Calculated properties

formula; space group; case; functional; computed energy band gap [eV]
PbHgS2; #115; at 1 GPa; AM05; 0.5